Simulation summary

Within DFT-r2SCAN, the (100) surface of BaMg2F6 (P4/mmm) is found to have a surface energy of 0.5 J/m².
Within DFT-r2SCAN, the (100) surface of TaSbO4 (P-1) is found to have a surface energy of 0.7 J/m².
The (321) surface of HgAs2 (I4122) was studied in r2SCAN+D4, where its surface energy equals 0.5 J/m².
Within r2SCAN+rVV10, the (112) surface of Al2SbP (P-4m2) is found to have a surface energy of 0.8 J/m².
Within DFT-r2SCAN, the (11-21) surface of BaPd3Ga2 (P6/mmm) is found to have a surface energy of 1.0 J/m².
Within DFT-PBEsol, the (110) surface of Hf2IrN2 (I4/mmm) is found to have a surface energy of 1.8 J/m².
Within DFT-r2SCAN, the (110) surface of MnN (F-43m) is found to have a surface energy of 1.4 J/m².
The (001) surface of NbCoB2 (Pnma) (no spin) was studied in DFT-PBEsol, where its surface energy equals 3.2 J/m².
Within DFT-r2SCAN, the (001) surface of KCaI3 (Cmcm) is found to have a surface energy of 0.2 J/m².
Within DFT-r2SCAN, the (0001) surface of Sr2NiGe3 (P6/mmm) (no spin) is found to have a surface energy of 1.1 J/m².
The (103) surface of Sc3GeS2 (Immm) was studied in r2SCAN+rVV10, where its surface energy equals 0.9 J/m².
The (101) surface of RhGa3 (P42/mnm) was studied in DFT-r2SCAN, where its surface energy equals 1.0 J/m².
Within DFT-r2SCAN, the (013) surface of Nb5GaC2 (Immm) (remark: perhaps lowered by a distortion) is found to have a surface energy of 2.1 J/m².
The (112) surface of Mo4FeB3 (I4/mcm) was studied in DFT-r2SCAN, where its surface energy equals 3.2 J/m².
The (10-12) surface of Rh3BSb (P63/m) was studied in DFT-r2SCAN, where its surface energy equals 1.6 J/m².
Within r2SCAN+rVV10, the (001) surface of Sb3O4F (P21/c) is found to have a surface energy of 0.1 J/m².
Within DFT-r2SCAN, the (110) surface of monoclinic wolframite ScNbO4 is found to have a surface energy of 1.2 J/m².
Within r2SCAN+rVV10, the (110) surface of AgGaGe2Se6 (Cc) is found to have a surface energy of 0.4 J/m².
Within DFT-r2SCAN, the (11-3) surface of Sr3WO6 (P21/c) is found to have a surface energy of 0.9 J/m².
Within DFT-r2SCAN, the (301) surface of Ta5Ga3 (I4/mcm) is found to have a surface energy of 2.5 J/m².
The (-111) surface of Gd12Al20O47S (P1) was studied in DFT-r2SCAN (remark: may be polar), where its surface energy equals 2.0 J/m².
The (20-23) surface of HoGaGe (P63/mmc) was studied in DFT-r2SCAN (remark: perhaps lowered by a distortion), where its surface energy equals 0.8 J/m².
Within DFT-r2SCAN, the (110) surface of Ba4ZrN4 (P-1) is found to have a surface energy of 0.6 J/m².
The (111) surface of Sc2NiIr5B2 (P4/mbm) (no spin) was studied in DFT-r2SCAN, where its surface energy equals 2.5 J/m².
The (151) surface of Rh3Cd2Sn (Cmmm) was studied in DFT-r2SCAN, where its surface energy equals 1.5 J/m².
The (001) surface of RbNaTe5 (Cm) was studied in DFT-r2SCAN, where its surface energy equals 0.2 J/m².
Within DFT-r2SCAN, the (110) surface of Cu2Ga2Te3S (C2) is found to have a surface energy of 0.4 J/m².
Within DFT-r2SCAN, the (10-11) surface of NbIrZn (P-62m) is found to have a surface energy of 2.1 J/m².
The (10-10) surface of Zr27PTe26 (P-6m2) was studied in DFT-r2SCAN, where its surface energy equals 1.2 J/m².
The (211) surface of Al2BiAs (I-42d) was studied in r2SCAN+rVV10, where its surface energy equals 0.8 J/m².
The (20-21) surface of C40 TaSi2 (P6422) was studied in DFT-r2SCAN, where its surface energy equals 2.3 J/m².
The (20-25) surface of LiCa2Pd3 (R-3m) was studied in DFT-r2SCAN, where its surface energy equals 0.9 J/m².